DFT results

According to DFT-r2SCAN, a free-standing 0.87 nm diameter [111] nanowire of RuSi in Pm-3m, #221 (modeled as a periodic Ru$_{12}$Si$_{12}$ cell of 24 atoms) (remark: this method missed its lab check on elements' work functions) has a work function of 4.59 eV.
According to r2SCAN+rVV10, rhodium (111) surface, bare before adsorption, with 24.1 × 10¹⁴ F atoms/cm² adsorbed (0.75 nm² slab cell) (remark: a rebuilt layer, which a real surface needn't reach; r2SCAN+rVV10's magnetism here may be an artefact; this method missed its lab check on level shifts) has a work function Φ of 8.41 eV and a shift in work function (ΔΦ) caused by the surface modification of 3.17 eV.
At the RPBE on rescaled r2SCAN geometries level, a free-standing 1.19 nm thick (001) film of Mo$_2$N in I4$_1$/amd, #141 (18-atomic-layer-thick film) (remark: this method missed its lab check on elements' work functions) shows a work function of 3.52 eV.
According to RPBE on rescaled r2SCAN geometries, a free-standing 0.65 nm thick (111) film of Al$_2$Sc in Fd-3m, #227 (5-atomic-layer slab, Al-terminated on both sides, unrelaxed spacing of 1.64 Å to the subsurface Sc layer) (remark: this method missed its lab check on elements' work functions) has a work function of 4.33 eV.
At the rev-vdW-DF2 level, adsorbed CO on the Si/Ti-terminated (0001) surface of Ti$_5$Si$_3$ (slab cell with a surface area of 1.44 nm²) (remark: the surface itself rearranges; at best metastable in rev-vdW-DF2) shows a surface work function at 15.3 adsorbates/nm² of 6.02 eV and an average net Bader charge on each adsorbate at 15.3 nm^-2 of -0.54 e.
At the PBEsol on rescaled r2SCAN geometries level, a free-standing 0.8 nm thick (100) film of CuAl2 in I4/mcm (8 atomic layers, both faces Al-terminated and cut 1.09 Å above the next Al layer, with 3.5 Cl atoms/nm² adsorbed in an ordered layer on the top face) (remark: this method missed its lab check on elements' work functions) shows a WF (avg. of top and bottom faces) of 4.88 eV.
At the r2SCAN on rescaled PBEsol geometries level, a free-standing 0.79 nm thick (0001) film of Co in P6$_3$/mmc, #194 (slab of 4 atomic layers, ordered F adlayer (9.6 atoms/nm²) on the top surface) (remark: this method missed its lab check on elements' work functions) shows a WF (avg. of top and bottom faces) of 5.55 eV.
According to rev-vdW-DF2, single Ca atom on freestanding monolayer 1H-TaS$_2$ with an O_S substitutional defect in the upper face (adsorbed from above, 48-atom sheet supercell) has an electron work function at the surface on the atom's side of 4.82 eV.